Computed values

substitutional N on the O site in amorphous In-Ga-O (In:Ga = 1:1), in place of an O atom that had three Ga nearest neighbors at 1.85, 1.88 and 2.04 Å by DD-PBE0 (remark: a learned potential made the glass; not checked against measurements, and a related check on crystals missed; one site in one model) -> energy of reaction of ½N₂ with the oxygen vacancy of charge 0 to give a filled site of charge -1 (Fermi level at the bottom of the conduction band, negative if energetically favourable) -0.61 eV, energy of reaction of ½N₂ with the oxygen vacancy of charge +2 to give a filled site of charge -1 (Fermi level at the bottom of the conduction band, negative if energetically favourable) -1.18 eV
Cl on O's site in amorphous In-Ga-Zn oxide (In:Ga:Zn = 1:1:2), at an O site originally bonded to Zn at 1.94 Å, Zn at 2.00 Å, In at 2.12 Å, Ga at 2.14 Å by HISS (remark: a learned potential made the glass; not checked against measurements; one site in one model) -> energy of reaction of ½Cl₂ with the oxygen vacancy of charge 0 to give a filled site of charge +1 (Fermi level at the bottom of the conduction band, negative if energetically favourable) -1.40 eV, energy of reaction of ½Cl₂ with the oxygen vacancy of charge +2 to give a filled site of charge +1 (Fermi level at the bottom of the conduction band, negative if energetically favourable) -3.23 eV